* Pb3Sn2S2Se3 in #160, Br substituting for S (next to 6 Pb), 12.5% Br-doped: rev-vdW-DF2 theoretical energy gap between occupied and unoccupied states 0.000 eV
* ordered Hf0.5Ti3.5AlN3 in #156, B substituting for N (site 1 of 6), 16.7% B-doped: HSE theoretical energy gap between occupied and unoccupied states 0.000 eV
* Sn3PtS6Se2 in #156, P substituting for Se (next to 3 Pt), sublattice concentration 1/6: ωB97X (remark: doubtful: the run may have ended in a false, metastable or unconverged electronic or spin state) theoretical energy gap between occupied and unoccupied states 0.000 eV, total spin magnetic moment of the cell 0.500 μB, largest local spin magnetic moment μ_spin 0.146 μB
* Al4N3P in #36, neutral H at an interstitial site, supercell size: 48 atoms: ωB97X theoretical energy gap between occupied and unoccupied states 5.475 eV, total spin magnetic moment of the cell 1 μB, largest local spin magnetic moment μ_spin 0.246 μB
* Ta2RuNiSi2 in #160, neutral Si vacancy defect (4-fold site), supercell size: 24 atoms: DD-RSH-CAM theoretical energy gap between occupied and unoccupied states 0.032 eV
* Rb2Cd5As4 in #63, In substituting for Cd (site 3 of 3), sublattice concentration 1/20: r2SCAN+D3(BJ) theoretical energy gap between occupied and unoccupied states 0.000 eV
* ordered In0.25Ga0.25Al0.5N in #121, neutral Ga vacancy defect, supercell size: 32 atoms: DD-RSH-CAM theoretical energy gap between occupied and unoccupied states 1.170 eV, total spin magnetic moment of the cell 3 μB, largest local spin magnetic moment μ_spin 0.534 μB
* K2UO4 in #139, Pu substituting for U, sublattice concentration 1/5: r2SCAN0 theoretical energy gap between occupied and unoccupied states 3.987 eV, total spin magnetic moment of the cell 2 μB, largest local spin magnetic moment μ_spin 1.843 μB
* LaZn3N3 in #194, neutral Zn vacancy defect (3-fold site), supercell size: 42 atoms: DD-RSH-CAM theoretical energy gap between occupied and unoccupied states 0.642 eV, total spin magnetic moment of the cell 1.999 μB, largest local spin magnetic moment μ_spin 0.502 μB
* zinc blende HgSe: mBEEF theoretical energy gap between occupied and unoccupied states 0.000 eV
* HgC4N2H4Br2 in #12, neutral C vacancy defect, supercell size: 26 atoms: DFT-LDA theoretical energy gap between occupied and unoccupied states 0.227 eV
* Y8CuAs3Te4 in #166: LDA (VWN) theoretical energy gap between occupied and unoccupied states 0.000 eV